Calculated properties

Q: What does RPBE//rev-vdW-DF2 give for the reaction cyclo[CH2CH2CH2CHCH2CH2CHCH]* → cod* + H* on Ir(211) (cod: 1,5-cyclooctadiene) (remark: not checked against measurements)?
A: The reaction energy (each species adsorbed separately) is -0.70 eV.

Task: estimate the RPBE//r2SCAN+rVV10 result for the etch step (*N)2(*NH)GaCl → the surface without it + GaCl(g) (GaCl leaving; once the site has reacted with 1 HCl) on bare GaN(10-10) (0.99 nm² cell) (remark: not checked against measurements; it's only for a move to another site).
Answer: reaction energy (to the adsorbed products, before desorption) 2.72 eV

Task: estimate the RPBE//rev-vdW-DF2 result for HCOOH(ads) → COOH(ads) + H(ads) on the W(110) surface (remark: not checked against measurements).
Answer: reaction energy (each species adsorbed separately) -0.58 eV

Q: What does r2SCAN+rVV10 give for the reaction Si-O + H2 → Si-H + H-O of one molecule with one Si-O bond in phosphosilicate glass with one P to eight Si (modelled as Si32P4O74) (at one 1.63 Å bond picked as typical, with the attacked Si bonded to 4 O, and the leaving O to 2 Si at an angle of 130° to the bond) (remark: this method missed its lab check on reaction energies; the glass is a bond-switching model)?
A: The reaction energy (from the free gas and the empty glass, negative if favourable) is 1.45 eV.

Task: estimate the optB88-vdW//rev-vdW-DF2 result for the reaction between adsorbed H2O and one chlorine adatom yielding surface-bound HCl and OH on the Si-terminated (011) face of PtSi (axes chosen so that b < a < c) (remark: not checked against measurements).
Answer: reaction energy (each species adsorbed separately) 0.28 eV

Q: What does HSE06-D3(BJ)//r2SCAN+rVV10 give for the reaction [C2H2N3]* + Ru(tmm)(CO)3 → [C2H2N3]Ru(tmm)(CO)2* + CO (Ru(tmm)(CO)3 = tricarbonyl(trimethylenemethane)ruthenium) at a full inhibitor layer of 1,2,4-triazole (bound by triazole + NH2* → C2H2N3* + NH3; 3.4 per nm²), less one molecule per cell, on amorphous Si3N4 with 4.3 NH2 and 4.3 NH per nm² (1.16 nm² cell) (remark: not checked against measurements; its edge-sharing tetrahedra may be unusually reactive; one patch of a glass that a learned potential made; the separated products may be too high; the slab has a lower form)?
A: The reaction energy (from the separated reactants to the separated products) is 0.37 eV.

Task: estimate the rev-vdW-DF2 result for the elementary step SiFN(CH3)2* + * → N(CH3)2* + SiF* on tetragonal MoSi2(112) with Si termination (remark: not checked against measurements; the surface itself rearranges).
Answer: reaction energy (each species adsorbed separately) 0.16 eV

Task: estimate the HSE06-D3(BJ)//r2SCAN+rVV10 result for the reaction O-H* + Zr(NMe2)4 → O-Zr(NMe2)3* + HNMe2 (first ligand exchange) on hydroxylated β-Ga2O3(010), with 5.8 terminal OH and 5.8 bridging OH per nm² (1.37 nm² cell) (remark: not checked against measurements; other bonds change too).
Answer: reaction energy (from the separated reactants to the separated products) -1.71 eV, reaction energy (from the separated reactants to the adsorbed products, before desorption) -2.57 eV and desorption energy of the gaseous product 0.86 eV

Task: estimate the optB88-vdW//r2SCAN+rVV10 result for the reaction Cl* + MoO2Cl2 → MoO2Cl3* (bound by one of its O in the place of that Cl) on Si(100)-(2×1) with Cl-Si-Si-Cl surface dimers (one Cl per dimer atom) (1.18 nm² of surface per supercell) (remark: not checked against measurements).
Answer: reaction energy (from the separated reactants to the adsorbed products) -0.44 eV

Q: What does optB88-vdW//rev-vdW-DF2 give for the formation of C5H5* and SiI* from cyclo[CH(SiI)CHCHCHCH]* on IrSi(011) with Si termination (lattice constants b < a < c) (remark: not checked against measurements; an adsorbate has partly split)?
A: The reaction energy (each species adsorbed separately) is 0.28 eV.

Q: What does optB88-vdW//rev-vdW-DF2 give for dissociation of adsorbed Al(CH3)BrCl into Al(CH3)Br* and Cl* on Al-terminated Al3Ti(110) (remark: this method puts whole depositions too far uphill)?
A: The reaction energy (each species adsorbed separately) is 0.22 eV.

Task: estimate the rev-vdW-DF2 result for the reaction RhCl3* + Si* → RhCl2* + SiCl* on Si-terminated MnP-type RhSi(011) (axes b < a < c) (remark: this method puts whole depositions too far uphill).
Answer: reaction energy (each species adsorbed separately) -0.52 eV

Task: estimate the RPBE//rev-vdW-DF2 result for *Mo(NH3)(CO)4 → *Mo(NH3)(CO)3 + *CO on β-Mo2N(001) (Mo/N-terminated) (remark: this method puts whole depositions too far uphill).
Answer: reaction energy (each species adsorbed separately) 0.11 eV

Q: What does RPBE//r2SCAN+rVV10 give for the reaction Cl* + H* → HCl(g) (recombinative desorption) at the two atoms of one dimer (Ge-Cl and Ge-H) on otherwise unpassivated Si(001)-(2×1) with Ge in the topmost layer (slab model with a 2.36 nm² lateral cell) (remark: not checked against measurements)?
A: The reaction energy (to the separated products) is 1.31 eV, the reaction energy (to the adsorbed products, before desorption) is 1.34 eV and the desorption energy of the gaseous product is -0.02 eV.

Q: What does rev-vdW-DF2 give for cleavage of chlorine from surface-bound SiBr2Cl2, with SiBr2Cl and Cl both staying adsorbed, on tetragonal WSi2(112) terminated by silicon (remark: not checked against measurements)?
A: The reaction energy (each species adsorbed separately) is -1.58 eV.

Q: What does optB88-vdW//rev-vdW-DF2 give for the reaction N2H4* → NH2NH* + H* on Rh(111) (remark: not checked against measurements)?
A: The reaction energy (each species adsorbed separately) is -0.35 eV.